First-principles data

Pt₃Te₂ (space group R32, No. 155) / LDA / average volume per atom: 20.5 A^3/atom
Al₃Ga₂P₂N₃ (space group R3m, No. 160) / HSE / average volume per atom: 14.3 A^3/atom
Au₈CuCo (space group Cmmm, No. 65) / GGA-PBEsol (remark: not the ground state) / average volume per atom: 15.8 A^3/atom
Sn2GeSi (space group Pmm2) / mBEEF / average volume per atom: 27.7 A^3/atom
W₃Ti₂ (space group R3̄m, No. 166) / EAM (force field) / average volume per atom: 16.7 A^3/atom
SrCaO2 (space group R-3m), -3% biaxial strain in the (11-20) plane / AM05 / average volume per atom: 14.8 A^3/atom
Mg2Zn2HfSnO8 (space group C2/m) / HSE12 / average volume per atom: 11.5 A^3/atom
BaCdIn3 (space group I-4m2), -2% uniaxial strain along [100] / r²SCAN / average volume per atom: 29.1 A^3/atom
LaFBr₂ (space group P6₃/mmc, No. 194) / PET-MAD-S 1.6+D3(BJ) (machine-learned potential) / average volume per atom: 26.6 A^3/atom
LN-type TiZnO₃ / rigid-ion Morse (force field) / average volume per atom: 10.1 A^3/atom
Ir₂Nb₃Zr₃ (space group Pmm2, No. 25) / GGA-PBEsol / average volume per atom: 17.8 A^3/atom
Cs₂Ge₂O₃ (space group R3̄m, No. 166) / MACE-MPA-0 (machine-learned potential) / average volume per atom: 26.2 A^3/atom